SnO2 (tin oxide) (I-4) was studied in r2SCAN, where its εs equals 5.2. As measured, SnO2 (cassiterite, P42/mnm) has a static permittivity of 14 (natural mineral, dielectric-liquid separation method).
LiTiPtGa intermetallic (F-43m) was studied in PBEsol, where its εs equals 28.3.